Computed values

CaMg3Bi3 (space group R-3, no. 148), neutral oxygen at an interstitial site, 28 atoms/cell by HISS -> density of states within about 0.4 eV of the Fermi energy 0.241 states/eV per atom
A15 V3Ge (space group Pm-3n), Mn substituting for Ge, 1 in 8 by r2SCAN -> density of states within about 0.4 eV of the Fermi energy 1.092 states/eV per atom
WRuGe2 (space group Fm-3m), neutral Ru vacancy, 32-atom cell by HISS -> density of states within about 0.4 eV of the Fermi energy 0.773 states/eV per atom
IrPd3Al4 (space group R3), Si substituting for Al (next to 6 Al, 2 Ir and 5 Pd), 1 in 16 by HSE06 -> density of states within about 0.4 eV of the Fermi energy 0.294 states/eV per atom
V12AuSi3 (space group Pmmm, no. 47), manganese on the vanadium site (site 4 of 5), substitution level 1/24 by HSE06 -> density of states within about 0.4 eV of the Fermi energy 0.755 states/eV per atom
Y4Ni2AlGa (space group P4/mmm, no. 123) by r2SCAN -> density of states within about 0.4 eV of the Fermi energy 0.586 states/eV per atom, mixing enthalpy with respect to P4/mmm Y2NiGa and P4/mmm Y2NiAl 6.055 meV per atom
Mg5Pt6Al (space group Immm), neutral Mg vacancy (site 1 of 3), 24-atom cell by HSE06 -> density of states within about 0.4 eV of the Fermi energy 0.189 states/eV per atom
Mg2PtSn (space group P4/mmm, no. 123), copper on the platinum site, substitution level 1/8 by revTPSS -> density of states within about 0.4 eV of the Fermi energy 0.348 states/eV per atom
HfZr3Sb2P2 (space group P3m1), neutral Hf vacancy, 32-atom cell by r2SCAN -> density of states within about 0.4 eV of the Fermi energy 0.429 states/eV per atom
Ni3N (space group P6322), Zn substituting for Ni, 1 in 18 by HSE06 -> density of states within about 0.4 eV of the Fermi energy 0.313 states/eV per atom
Hf3Cu2Zn9 (space group C2/m, no. 12), neutral oxygen at an interstitial site, 28 atoms/cell by r2SCAN -> density of states within about 0.4 eV of the Fermi energy 0.342 states/eV per atom
TaMo3Se6Te2 (space group Cm, no. 8) by rev-vdW-DF2 -> density of states within about 0.4 eV of the Fermi energy 0.381 states/eV per atom